DFT-HSE06 predicts that a (001) film of MgZr (about 10 Å thick ({100} on the underlying cubic axes), with Zn for the outermost Mg) has an average DOS within approximately ±0.2 eV of the Fermi level of 0.774 states/eV per atom. mBEEF gives a (100) film of LaZnAs2 (about 8 Å thick, orientation given in the ordered crystal's axes, with silver in place of the outermost zinc) an average DOS within approximately ±0.2 eV of the Fermi level of 0.510 states/eV per atom. DFT-r2SCAN gives the rhombohedral SrZn3 (11-20) surface (R-3m) (t_film = 8.6 Å) an average DOS within approximately ±0.2 eV of the Fermi level of 0.457 states/eV per atom. DFT-r2SCAN predicts that the orthorhombic Ca2Pt2Sn (100) surface (Immm) (t_film = 4.4 Å) has an average DOS within approximately ±0.2 eV of the Fermi level of 0.749 states/eV per atom. TASK predicts that the orthorhombic TiMo3 (010) surface (Cmmm) (t_film = 6.7 Å) has an average DOS within approximately ±0.2 eV of the Fermi level of 1.159 states/eV per atom. DFT-PBEsol gives the tetragonal HfPd2Si2 (100) surface (I4/mmm) (t_film = 3.9 Å) an average DOS within approximately ±0.2 eV of the Fermi level of 0.455 states/eV per atom. r2SCAN+SOC gives the tetragonal TiNb2Ru3 (110) surface (P4/mmm) (t_film = 6.4 Å) an average DOS within approximately ±0.2 eV of the Fermi level of 0.756 states/eV per atom. r2SCAN+rVV10 predicts that the tetragonal Zr2Ti2CrN5 (110) surface (I4/mmm) (t_film = 4.4 Å) (remark: doubtful) has an average DOS within approximately ±0.2 eV of the Fermi level of 0.409 states/eV per atom. MS1 predicts that the orthorhombic UReB4 (010) surface (Cmmm) (t_film = 13.9 Å) has an average DOS within approximately ±0.2 eV of the Fermi level of 0.659 states/eV per atom. DFT (LDA) predicts that tetragonal Au2PdSn (I-4m2) has an average DOS within approximately ±0.2 eV of the Fermi level of 0.461 states/eV per atom and a ⟨vF⟩ of 6.676 10⁵ m/s. DFT-PBEsol predicts that the tetragonal CrTiZrN3 (110) surface (I4mm) (t_film = 6.5 Å) has an average DOS within approximately ±0.2 eV of the Fermi level of 0.283 states/eV per atom, a spin polarisation of the electronic states near the Fermi level of 2.85 % and a maximum site-projected spin moment of 2.480 Bohr magnetons. DFT-PBEsol gives tetragonal ScPt5Zn4 (P4/mmm) an average DOS within approximately ±0.2 eV of the Fermi level of 0.321 states/eV per atom.